1. diamond(100)-(2×1), with one H on each dimer atom, after adsorbing 1.0 HCl per nm², 1.01 nm² cell: r2SCAN+rVV10 (remark: a rebuilt layer, which a real surface needn't reach; from a provisional projection) bond-averaged H-C ICOHP for added H atoms with C coordination number 1 -9.25 eV, mean H-C bond order (ICOBI) for added H bonded to 1 C 0.90